Calculated properties

| Compound | Space group | Case | Theory | Lattice strain Δd/d$_{0}$ of the (0001) planes [%] |
|---|---|---|---|---|
| Sc$_{2}$InAl$_{3}$N$_{6}$ | P$\bar{3}$m1, no. 164 | -0.8% biaxial strain in the (0001) plane | DFT (r2SCAN) | 0.275 |